Calculated properties

B2 TaW was studied in PBEsol, where its calculated band gap equals 0.00 eV.

Within PBE, the manganese cobalt beryllium silicide Mn2Co13Be3Si2 (space group #139) is found to have a largest atomic moment of 2.70 μB, a magnetisation of 1.23 T, a size of the spin polarisation at Fermi level of 21 % and a lead of parallel spins over the best other order of 52 meV per magnetic atom.

Mg2NiCo2Se5 (space group P-4m2) was studied in r2SCAN, where its largest atomic moment equals 2.32 μB, its magnetisation equals 0.00 T and its size of the spin polarisation at Fermi level equals 0.0 %.

Within r2SCAN, BaFGaO4Sr2 (space group #140) is found to have a calculated band gap of 4.78 eV.